Simulation summary

Q: What does one-shot HSE06 on r2SCAN+rVV10 orbitals and geometries give for a free-standing (110) film of 6 cation layers cut from tetragonal (P42/nmc) Hf0.5Zr0.5O2 (indexed on a 3.6 × 3.6 × 5.2 Å cell, Hf and Zr in alternate planes, with 1 × (O replaced by 2 Cl) on each face per 26 Å² cell) (remark: not checked against measurements; the film left that phase as it relaxed, and what it became depends on the search)?
A: The surface excess energy per unit area, averaged over the top and bottom surfaces and referenced to the crystal and free HCl and H$_2$O at 0 K is 0.618 J/m^2 and the energy above the monoclinic bulk (space group P21/c), with HCl and H$_2$O referenced to the free molecules at 0 K is 294.6 meV per cation.

Q: What does LDA on r2SCAN+rVV10 geometries give for a substrate-free HfO$_2$ film with a thickness of 8 cation layers, cut parallel to the (101) plane of the polar Pca21 crystal (polar axis c, with 3 H2O taken up on each face per 36 Å² cell) (remark: not checked against measurements; includes the effect of the field from its faces' net charge; it may have no barrier to the lower form; only metastable)?
A: The slab energy in excess of the bulk crystal and free H$_2$O at 0 K, divided by the total area of both surfaces is -0.306 J/m^2 and the energy with respect to the bulk monoclinic (P21/c) phase and isolated H$_2$O at 0 K is -38.2 meV per cation.